First-principles data

SiH3(NMe2) adsorbed on diamond(111), with one H on each top C atom, coverage 1.14 per nm², intact by r2SCAN+rVV10 → deformation energy of the surface 0.00 eV, deformation energy of the adsorbate 0.00 eV, interaction energy of the deformed adsorbate and surface -0.40 eV, nonlocal dispersion term of the adsorption energy -0.31 eV
HBr(ads) on bare α-phase Al2O3(1-102), coverage 0.82 per nm², intact by r2SCAN+rVV10 (remark: at best metastable, as a reacted form is lower in r2SCAN+rVV10) → deformation energy of the surface 0.06 eV, deformation energy of the adsorbate 0.00 eV, interaction energy of the deformed adsorbate and surface -0.65 eV, nonlocal dispersion term of the adsorption energy -0.17 eV, zero-point energy change on adsorption 0.05 eV, highest harmonic wavenumber of the adsorbate 2553 cm-1
MgCp2 adsorbed on bare In0.5Ga0.5As(110), coverage 0.69 per nm², intact by r2SCAN+rVV10 (remark: partly dissociated, with a bond stretched by over 18%; the alloy is an ordered stand-in) → deformation energy of the surface 0.61 eV, deformation energy of the adsorbate 1.71 eV, interaction energy of the deformed adsorbate and surface -3.32 eV, nonlocal dispersion term of the adsorption energy -0.55 eV
SiMe3(NMe2) adsorbed on α-cristobalite SiO2(101) with 4.9 NH2 per nm², coverage 0.61 per nm², intact by r2SCAN+rVV10 (remark: the surface is metastable, as it has a lower form) → deformation energy of the surface 0.02 eV, deformation energy of the adsorbate 0.01 eV, interaction energy of the deformed adsorbate and surface -0.69 eV, nonlocal dispersion term of the adsorption energy -0.35 eV
SiH2(NEt2)2 adsorbed on fluorinated β-Ga2O3(010), with 2.9 terminal F and 8.7 bridging F per nm², coverage 0.49 per nm², intact by r2SCAN+rVV10 (remark: the surface is metastable, as it has a lower form) → deformation energy of the surface 2.14 eV, deformation energy of the adsorbate 2.84 eV, interaction energy of the deformed adsorbate and surface -7.35 eV, nonlocal dispersion term of the adsorption energy -0.92 eV
SiH2(NEt2)2 adsorbed on bare rutile SnO2(110), coverage 0.58 per nm², intact by r2SCAN+rVV10 (remark: at best metastable, as a reacted form is lower in r2SCAN+rVV10) → deformation energy of the surface 0.22 eV, deformation energy of the adsorbate 0.58 eV, interaction energy of the deformed adsorbate and surface -2.78 eV, nonlocal dispersion term of the adsorption energy -0.77 eV
MoO2Cl2 adsorbed on bare anatase TiO2(001), coverage 0.78 per nm², intact by r2SCAN+rVV10 (remark: partly dissociated, with a bond stretched by over 18%; the real surface's reconstruction is left out; the surface is metastable, as it has a lower form; a bond of the surface opens) → deformation energy of the surface 4.65 eV, deformation energy of the adsorbate 4.66 eV, interaction energy of the deformed adsorbate and surface -12.98 eV, nonlocal dispersion term of the adsorption energy -0.47 eV, zero-point energy change on adsorption 0.05 eV, highest harmonic wavenumber of the adsorbate 1008 cm-1
BCl3 adsorbed on F-terminated Si(111), with one F on each top Si atom, coverage 0.87 per nm², intact by r2SCAN+rVV10 (remark: an idealized termination; at best metastable, as a reacted form is lower in r2SCAN+rVV10) → deformation energy of the surface 0.00 eV, deformation energy of the adsorbate 0.00 eV, interaction energy of the deformed adsorbate and surface -0.24 eV, nonlocal dispersion term of the adsorption energy -0.19 eV, zero-point energy change on adsorption 0.01 eV, highest harmonic wavenumber of the adsorbate 946 cm-1